## benzaldehyde adsorbed on bare θ-TaN(0001), ending in Ta, undissociated, 1.12 molecules/nm²
r2SCAN+rVV10 results
remark: the surface is metastable, as it has a lower form
shortest bond from adsorbate C to surface Ta: 2.15 angstrom
shortest bond from adsorbate H to surface Ta: 2.23 angstrom
shortest bond from adsorbate O to surface Ta: 1.98 angstrom
largest change in d(C–O) from the free to the adsorbed molecule: 0.184 angstrom
largest change in d(C–C) from the free to the adsorbed molecule: 0.112 angstrom
largest change in d(C–H) from the free to the adsorbed molecule: 0.038 angstrom